First-principles data

* Ba4OF6 (P4_2/nmc): r²SCAN BTE-calculated LTC along the a axis at 300 K using r2SCAN 4.31 W m⁻¹ K⁻¹, b-axis κl at T = 300 K obtained by solving the BTE with the r²SCAN functional 4.31 W m⁻¹ K⁻¹, r2SCAN BTE lattice thermal conductivity along c at 300 K 3.71 W m⁻¹ K⁻¹, r2SCAN BTE mean free path Λ50 at 50% thermal conductivity accumulation at 300 K 53.7 nm, average lattice thermal conductivity κL at 300 K without isotope scattering (Boltzmann transport equation, r2SCAN) 4.12 W m⁻¹ K⁻¹, r2SCAN BTE 4ph share of heat-carrying phonon scattering at T = 300 K 5.9 %
* CaIr2Ga2 (P4/nmm): Eliashberg theory (on r²SCAN's linear response, with PBEsol's spin-orbit correction) r2SCAN electronic specific heat coefficient γ, including any spin-orbit correction 4.01 mJ/(mol K²), anisotropic Eliashberg Tc with the r2SCAN functional (incl. SOC correction, if any) 0.0 K, electron-phonon coupling strength 0.212, r2SCAN-based isotropic Migdal–Eliashberg critical temperature corrected for spin-orbit interaction where applicable 0.0 K, r2SCAN λ⟨ω²⟩ with spin-orbit correction where applied 51 meV², logarithmic average phonon frequency ω_log 10.3 meV
* ordered Sn0.8Ge0.2Te0.8Se0.2 (R3m): r²SCAN calculated Eg 0.35 eV
* Hf3SiO8 (P-43m): HSE06 calculated Eg 6.06 eV
* ordered Mg0.8Cd0.2Se (P3m1), temperature: 300: HSE06 lattice part of the thermal conductivity parallel to c at 300 K (Boltzmann transport theory, HSE06 hybrid DFT) 4.54 W m⁻¹ K⁻¹
* scheelite thorium orthogermanate: a fit to the RPA's screening (on r²SCAN's bands) inverse screening length 1.44 Å⁻¹
* TlSe-type In0.5Ga0.5Te (I4/mcm): r²SCAN+rVV10, with independent particles imaginary refractive index k of the film at 248 nm 2.52, 248 nm refractive index (RI) of the film 1.71
* Mg4Nb6O19 (I23): the Bethe-Salpeter equation (on r²SCAN's bands) lowest singlet exciton binding energy from the Bethe–Salpeter equation 0.526 eV, energy of the lowest singlet exciton relative to the lowest triplet 23.7 meV, first bright exciton's oscillator strength in its most strongly absorbed polarisation 2.0 per nm³, first bright exciton's total oscillator strength 2.03 per nm³, offset above S1 of the lowest singlet exciton that is not optically dark 93 meV, splitting between the lowest singlet and the lowest bright exciton 93 meV
* TiSb12O20 (I23): r²SCAN net magnetic moment μ 0.00 μB/atom
* Dy2O2Te (dysprosium oxide telluride) (I4/mmm): r²SCAN electron-phonon coupling strength calculated with r2SCAN for 0.05 added electrons per atom 0.081, logarithmic moment ω_log of the r2SCAN Eliashberg spectral function at a doping level of 0.05 e⁻/atom 20.9 meV, superconducting Tc from an anisotropic r2SCAN calculation with 0.05 extra electrons/atom 0.0 K, r2SCAN superconducting Tc for n-type doping of 0.05 electrons/atom 0.0 K
* ZnSiAsP (Cc), temperature: 300: Boltzmann equation in r²SCAN+rVV10 direction-averaged lattice thermal conductivity κL at 300 K from dispersion-corrected r2SCAN 23.44 W m⁻¹ K⁻¹, lattice thermal conductivity along the least conductive direction at 300 K (BTE, r2SCAN) 21.93 W m⁻¹ K⁻¹, κL anisotropy (max/min) at 300 K from the r²SCAN phonon BTE 1.13, average phonon linewidth-to-frequency ratio at 300 K from the Boltzmann transport equation with r2SCAN 0.69 %, off-diagonal share of the lattice thermal conductivity at 300 K from r2SCAN Boltzmann transport 0.30 %
* Hf3TaFe4 (P4/mmm): OFR2 formation energy -0.28 eV atom⁻¹
* 3R-molybdenum(IV) telluride: r²SCAN+rVV10 shear modulus μ 27 GPa, tensile modulus 66 GPa
* PrNdCo4 (Pmmm): r²SCAN density 7.56 g/cc, E_compound − E_competing phases 17 meV per atom, DOS at the Fermi level 0.25 per eV per atom
* (01-12)-oriented Sc4In2O9 surface (P-3c1): r²SCAN IP 5.81 eV
* HfCoSi (Pnma): r²SCAN maximum on-site magnetic moment 0.80 Bohr magnetons, Js 0.22 T, abs(P(EF)) 16 %, energy change from FM to the most stable non-FM ordering 17 meV per magnetic atom
* Sc2Ni2In (P4/mbm): r²SCAN+rVV10, for the best-conducting or the mean polarisation (remark: above a zero of ε1 at 2.23 eV that is too damped to count) lowest plasmon energy for the most conductive or the average polarisation 13.66 eV
* Sc2TiO5 (Cmc2_1): G0W0@r²SCAN calculated direct QP gap minus fundamental QP gap (G_0W_0, SOC included) 0.04 eV
* (0 1 0)-oriented Ba2Nb2O7 surface (Cmcm): r²SCAN E_surf 0.31 J m-2
* (1 0 0)-oriented Fe6AlB2 surface (Immm): r²SCAN vacuum work function 3.90 eV
* pyrochlore Er2Pt2O7: r²SCAN bulk modulus B0 217 GPa
* Ti5Sn3O (P63/mcm), (0001) surface: r²SCAN E_surf 1.36 J m-2
* rhombohedral diantimony tritelluride (R-3m): rev-vdW-DF2 density 6.35 g/cc, E_compound − E_competing phases -31 meV per atom; vs measured: density = 6.29 g/cm³ (solid at its melting point)
* SrCu3Se3 (R-3): Boltzmann equation in r²SCAN+rVV10 (remark: without scattering by electrons; metallic, and in good metals electrons carry most of the heat; the lattice part leaves out scattering by electrons, so may be too high) κL anisotropy (max/min) at 300 K from the r²SCAN phonon BTE 1.22, lattice thermal conductivity along the least conductive direction at 300 K (BTE, r2SCAN) 1.03 W m⁻¹ K⁻¹, BTE-calculated mean phonon thermal conductivity κph at 300 K using the r²SCAN functional 1.18 W m⁻¹ K⁻¹